Calculated properties

Compound; Symmetry; Case; Theory; Volume [Å³ per atom]
YPd2Ga; P63/mmc; pressure: 9 GPa; HSE06; 17.5
2H-NbS2; -; +1% axial strain in the [11-20] direction; r2SCAN+D3(BJ); 19.3
ScIrGa2; Cmcm; -; HSE06; 16.8
ordered HgSe0.75S0.25; Amm2; pressure: 1 GPa; MACE-MPA-0 (machine-learned potential); 30.8